Computed values

r2SCAN+rVV10 predicts that the Ru monomer on Ta(110) with a quarter of the first-layer atoms replaced by Pt (remark: the added element's arrangement is assumed) has a shortest distance to an Ta atom at the most stable adsorption site of 2.38 Å, a vertical adatom height in the most favourable adsorption site, referenced to the clean surface's outermost atom of 1.36 Å, a Bader charge in the most favourable adsorption site of -0.79 e and an adatom spin moment magnitude (Hirshfeld) at the preferred adsorption site of 0.30 Bohr magnetons.